Computed values

B3S3Br3 [P21/c]
functional: r²SCAN + spin-orbit coupling
energy separation of the spin-split valence bands: 0.00 meV
valence-band spin-splitting strength αv: 0.00 eV Å
spin-orbit-induced spin splitting in the conduction band: 0.00 meV
spin-splitting coefficient α for conduction electrons: 0.00 eV Å

NaAcPo₂ [#166]
functional: r²SCAN + spin-orbit coupling
energy separation of the spin-split valence bands: 0.00 meV
valence-band spin-splitting strength αv: 0.00 eV Å
spin-orbit-induced spin splitting in the conduction band: 0.00 meV
spin-splitting coefficient α for conduction electrons: 0.00 eV Å

BaV₂SiO₈ [#147]
functional: r²SCAN + spin-orbit coupling
energy separation of the spin-split valence bands: 0.00 meV
valence-band spin-splitting strength αv: 0.00 eV Å
spin-orbit-induced spin splitting in the conduction band: 0.00 meV
spin-splitting coefficient α for conduction electrons: 0.00 eV Å

RbHg(OCN)3 [Pnma]
functional: r²SCAN + spin-orbit coupling
energy separation of the spin-split valence bands: 0.00 meV
valence-band spin-splitting strength αv: 0.00 eV Å
spin-orbit-induced spin splitting in the conduction band: 0.00 meV
spin-splitting coefficient α for conduction electrons: 0.00 eV Å

Fr₃Li₂F₅ [#42]
functional: r²SCAN + spin-orbit coupling
energy separation of the spin-split valence bands: 0.00 meV
spin-orbit-induced spin splitting in the conduction band: 0.00 meV

MgSiTeO₆ [#163]
functional: r²SCAN + spin-orbit coupling
energy separation of the spin-split valence bands: 0.00 meV
valence-band spin-splitting strength αv: 0.00 eV Å
spin-orbit-induced spin splitting in the conduction band: 0.00 meV
spin-splitting coefficient α for conduction electrons: 0.00 eV Å

BaTeS₂O₈ [#12]
functional: r²SCAN + spin-orbit coupling
energy separation of the spin-split valence bands: 0.00 meV
valence-band spin-splitting strength αv: 0.00 eV Å
spin-orbit-induced spin splitting in the conduction band: 0.00 meV
spin-splitting coefficient α for conduction electrons: 0.00 eV Å

BiCuO₂ [#166]
functional: r²SCAN + spin-orbit coupling
energy separation of the spin-split valence bands: 0.00 meV
valence-band spin-splitting strength αv: 0.00 eV Å
spin-orbit-induced spin splitting in the conduction band: 0.00 meV
spin-splitting coefficient α for conduction electrons: 0.00 eV Å